First-principles data

DFT-HSE06 run on Y4HfZrZn6 (C2/m) finished: enthalpy of formation = -0.28 eV/atom
DFT-PBEsol run on RbAgH2I4 (I222) finished: enthalpy of formation = -0.59 eV/atom
mBEEF run on MgHf3N (Pm-3m) finished: enthalpy of formation = -0.68 eV/atom
r²SCAN+D3(BJ)-ATM run on KMgSbCl6 (P312) finished: enthalpy of formation = -1.72 eV/atom